Calculated properties

- Ta2NbWRu2 (Cmmm, orthorhombic), (100) surface plane, slab thickness = 8.9 Å: WC electronic density of states near the Fermi level (within about 0.2 eV) 0.843 states/eV per atom
- LaIrGe (P213, cubic), (001) surface plane, slab thickness = 9.7 Å: vdW-DF2 electronic density of states near the Fermi level (within about 0.2 eV) 0.618 states/eV per atom
- Ti2Co2Cu (P4/mbm), (100) surface, 6.7 Å film: r²SCAN+rVV10 electronic density of states near the Fermi level (within about 0.2 eV) 1.001 states/eV per atom
- ZrNiGe (P63mc, hexagonal), (10-10) surface plane, slab thickness = 7.1 Å: DFT (r2SCAN) electronic density of states near the Fermi level (within about 0.2 eV) 0.708 states/eV per atom
- LaYAgCu (P4mm), (110) surface, 5.0 Å film: DFT (r2SCAN) electronic density of states near the Fermi level (within about 0.2 eV) 1.210 states/eV per atom
- Mn3Ga2Al (Cmmm, orthorhombic): DFT (PBEsol) electronic density of states near the Fermi level (within about 0.2 eV) 0.500 states/eV per atom, spin polarisation of the electronic states near the Fermi level -31.55 %, Voigt–Reuss–Hill shear modulus 81.43 GPa, isotropic Young's modulus in the Voigt–Reuss–Hill (VRH) scheme 207.1 GPa, max. atomic spin moment ms 2.436 Bohr magnetons, ν_VRH 0.271
- VMo (P4/nmm, tetragonal), (110) surface plane, slab thickness = 10.8 Å: DFT (PBEsol) electronic density of states near the Fermi level (within about 0.2 eV) 0.913 states/eV per atom
- Mg2Au3Bi (P4/mmm, tetragonal): r²SCAN+SOC electronic density of states near the Fermi level (within about 0.2 eV) 0.385 states/eV per atom
- Nb3Si2 (P4/mbm, tetragonal), (100) surface plane, slab thickness = 6.7 Å: DFT (PBEsol) electronic density of states near the Fermi level (within about 0.2 eV) 1.039 states/eV per atom
- Fe2Ir (C2/m), (110) surface, 7.9 Å film: HISS electronic density of states near the Fermi level (within about 0.2 eV) 0.158 states/eV per atom, spin polarisation of the electronic states near the Fermi level 30.16 %, max. atomic spin moment ms 3.476 Bohr magnetons
- Hf4S (P2/c, monoclinic), (001) surface plane, slab thickness = 11.4 Å: rMS-RPBEl electronic density of states near the Fermi level (within about 0.2 eV) 0.988 states/eV per atom
- TiPtAu, (001) slab, ~8 Å thick, indexed on the ordered crystal's axes: DFT-LDA electronic density of states near the Fermi level (within about 0.2 eV) 0.946 states/eV per atom
- La2InGe (Amm2, orthorhombic), (010) surface plane, slab thickness = 6.9 Å: r²SCAN+D3(BJ)-ATM (remark: doubtful: the cell's symmetry or starting geometry may have kept it from a lower structure) electronic density of states near the Fermi level (within about 0.2 eV) 1.385 states/eV per atom
- TaTi2Sn2Se10 (C2/m, monoclinic), ultrathin sheet, 1L nanosheet: DFT-LDA (remark: doubtful: the cells may differ in a second way, such as a distortion that only some of them made, so their differences needn't come from the stated change) electronic density of states near the Fermi level (within about 0.2 eV) 0.357 states/eV per atom
- ZrGa2Al3 (C2/c), (001) surface, 15.6 Å film: DFT-LDA electronic density of states near the Fermi level (within about 0.2 eV) 0.298 states/eV per atom
- Hf2ZnSi (P21/m, monoclinic), (110) surface plane, slab thickness = 8.9 Å: BEEF-vdW electronic density of states near the Fermi level (within about 0.2 eV) 0.745 states/eV per atom
- LaRhGe (I41md): HISS+SOC electronic density of states near the Fermi level (within about 0.2 eV) 0.426 states/eV per atom
- Sc5CuZn4 (P4/mmm, tetragonal), (101) surface plane, slab thickness = 9.6 Å: DFT (PBEsol) electronic density of states near the Fermi level (within about 0.2 eV) 1.030 states/eV per atom
- Ti2PtAgAl2 (P-6m2), (11-20) surface, 8.8 Å film: DFT (PBEsol) electronic density of states near the Fermi level (within about 0.2 eV) 0.932 states/eV per atom
- MgPtPd4 (Cmmm, orthorhombic), (010) surface plane, slab thickness = 17.4 Å: DFT (PBEsol) electronic density of states near the Fermi level (within about 0.2 eV) 1.083 states/eV per atom
- AuCu2 (I41/amd, tetragonal), (001) surface plane, slab thickness = 17.2 Å: DFT (PBEsol) (remark: doubtful) electronic density of states near the Fermi level (within about 0.2 eV) 0.371 states/eV per atom
- ScSnTe (P4/nmm, tetragonal): MGGAC electronic density of states near the Fermi level (within about 0.2 eV) 0.406 states/eV per atom
- SrMgLaIn (P4mm, tetragonal), (110) surface plane, slab thickness = 8.4 Å: hybrid DFT (HSE06) electronic density of states near the Fermi level (within about 0.2 eV) 0.596 states/eV per atom
- ZrCu2Zn (Fm-3m): DFT-LDA electronic density of states near the Fermi level (within about 0.2 eV) 0.333 states/eV per atom, average Fermi velocity 5.488 10⁵ m/s